According to DFT-r2SCAN, Ga4AlPAs4 (space group R3m) has a lowest optical phonon frequency at Γ (imaginary shown as negative) of 48.52 cm^-1.